Simulation summary

## tetragonal AlSbO4 (I41md, #109)
r2SCAN results
density: 5.76 g/cc
formation energy with respect to competing phases: -110 meV atom⁻¹
cohesive energy (E_coh): 5.23 eV per atom

## triclinic Na4TeO5 (P-1, #2)
r2SCAN results
density: 4.13 g/cc
formation energy with respect to competing phases: -83 meV atom⁻¹
cohesive energy (E_coh): 3.79 eV per atom

## rhombohedral CsScHf3Zr8N16 (R3m, #160)
r2SCAN results
density: 5.77 g/cc
formation energy with respect to competing phases: 50 meV atom⁻¹
cohesive energy (E_coh): 6.76 eV per atom

## trigonal Mg2Zn2InNS4 (P3m1, #156)
r2SCAN results
density: 4.04 g/cc
formation energy with respect to competing phases: 39 meV atom⁻¹
cohesive energy (E_coh): 3.58 eV per atom
electronic DOS g(E_F): 0.03 per eV per atom

## rhombohedral CaTi3N4 (R-3m, #166)
r2SCAN results
density: 4.78 g/cc
formation energy with respect to competing phases: 13 meV atom⁻¹
cohesive energy (E_coh): 6.19 eV per atom
electronic DOS g(E_F): 0.26 per eV per atom

## hexagonal ZnSc4N3 (P63/mmc, #194)
r2SCAN results
density: 4.39 g/cc
formation energy with respect to competing phases: 68 meV atom⁻¹
cohesive energy (E_coh): 5.66 eV per atom
electronic DOS g(E_F): 0.38 per eV per atom

## orthorhombic LiGe2N3 (Cmc21, #36)
r2SCAN results
density: 4.83 g/cc
formation energy with respect to competing phases: -121 meV atom⁻¹
cohesive energy (E_coh): 4.38 eV per atom

## MoTe3O12 (P-1)
r²SCAN+rVV10 results
density: 6.04 g/cc
formation energy with respect to competing phases: 25 meV atom⁻¹
cohesive energy (E_coh): 4.24 eV per atom